Within DFT-LDA, Co<sub>3</sub>Ni<sub>2</sub>Rh (Amm2, No. 38) is found to have an electronic density of states near the Fermi level (within about 0.2 eV) of 1.140 states/eV per atom, a spin polarisation in the vicinity of the Fermi level of -43.45 % and a highest spin magnetic moment among all atomic sites of 1.714 μ_B.
Within HSEsol, Au<sub>4</sub>Ti (I4/m, No. 87) (-2% biaxial strain in the (001) plane) (remark: doubtful: the average over energy may be far from the value at the Fermi level itself, and can even change the other way) is found to have an electronic density of states near the Fermi level (within about 0.2 eV) of 0.358 states/eV per atom.
Experimentally, Ni (Fm-3m) has a shear modulus of 76 GPa (typical value), a Young's modulus of 214 GPa (cold drawn) and a C11 of 246.5 GPa (cubic, single crystal, 298 K). Within DFT (PBEsol), Ni is found to have an electronic density of states near the Fermi level (within about 0.2 eV) of 1.666 states/eV per atom, a mean Fermi speed of 2.832 10⁵ m/s, a spin polarisation in the vicinity of the Fermi level of -80.31 %, a G<sub>H</sub> of 107.5 GPa, a modulus of elasticity (Hill average) of 278.5 GPa and a stiffness matrix element C11 of 315.3 GPa.
Within AM05, As<sub>2</sub>Cu<sub>6</sub>La (P4/mmm, No. 123) is found to have an electronic density of states near the Fermi level (within about 0.2 eV) of 0.375 states/eV per atom.
Within DFT (PBEsol), CdCu3O4 (R-3m) is found to have an electronic density of states near the Fermi level (within about 0.2 eV) of 0.675 states/eV per atom.
Within DFT (PBEsol), InO<sub>4</sub>Sn (I-4m2, No. 119) is found to have an electronic density of states near the Fermi level (within about 0.2 eV) of 1.175 states/eV per atom.
Measurements on PuSb (Fm-3m) find an ordered moment of 0.63 μB (for Pu). Within DFT-LDA, PuSb (Pm-3m, No. 221) is found to have an electronic density of states near the Fermi level (within about 0.2 eV) of 3.702 states/eV per atom, a mean Fermi speed of 0.941 10⁵ m/s, a spin polarisation in the vicinity of the Fermi level of 76.06 % and a highest spin magnetic moment among all atomic sites of 5.118 μ_B.
Al<sub>4</sub>AsGaN<sub>4</sub> (I-4m2, No. 119) (-1.5% uniaxial strain along [001]) was studied in DFT (PBEsol), where its electronic density of states near the Fermi level (within about 0.2 eV) equals 0.122 states/eV per atom, its ΔE vs. the undeformed cell equals 0.926 meV atom⁻¹ and its stress along the uniaxial loading direction (positive for tension) equals -1.627 GPa.
B2Al3N3P2 (R3m) was studied in SCAN, where its electronic density of states near the Fermi level (within about 0.2 eV) equals 0.095 states/eV per atom.
Co<sub>3</sub>Ni<sub>4</sub> (I4/mmm, No. 139) (+0.8% uniaxial strain along [001]) was studied in DFT (PBEsol), where its electronic density of states near the Fermi level (within about 0.2 eV) equals 1.090 states/eV per atom, its spin polarisation in the vicinity of the Fermi level equals -71.69 %, its highest spin magnetic moment among all atomic sites equals 1.661 μ_B, its ΔE vs. the undeformed cell equals 0.343 meV atom⁻¹ and its stress along the uniaxial loading direction (positive for tension) equals 1.653 GPa.
As<sub>2</sub>CrZr<sub>6</sub> (P-62m, No. 189) (at 15 GPa) was studied in MS2, where its electronic density of states near the Fermi level (within about 0.2 eV) equals 0.712 states/eV per atom.
Ti<sub>2</sub>WZr (P4/mmm, No. 123) was studied in r2SCAN meta-GGA, where its electronic density of states near the Fermi level (within about 0.2 eV) equals 1.492 states/eV per atom and its mean Fermi speed equals 2.977 10⁵ m/s.
Ba2PdNiSb2 (P-6m2) was studied in v2-sregTM, where its electronic density of states near the Fermi level (within about 0.2 eV) equals 0.754 states/eV per atom, its spin polarisation in the vicinity of the Fermi level equals -26.14 % and its highest spin magnetic moment among all atomic sites equals 0.257 μ_B.
Within BLYP, AgCuRh<sub>4</sub> (Amm2, No. 38) (on the lattice of Co4AgCu) is found to have an electronic density of states near the Fermi level (within about 0.2 eV) of 1.424 states/eV per atom.
Cr<sub>4</sub>Ta<sub>5</sub> (I4/mmm, No. 139) (-3% biaxial strain in the (110) plane) was studied in BLYP, where its electronic density of states near the Fermi level (within about 0.2 eV) equals 0.788 states/eV per atom.
Within r2SCAN meta-GGA, hcp In (P63/mmc) is found to have an electronic density of states near the Fermi level (within about 0.2 eV) of 0.445 states/eV per atom, a mean Fermi speed of 14.40 10⁵ m/s and an energy per atom referenced to the I4/mmm structure of 10.77 meV atom⁻¹.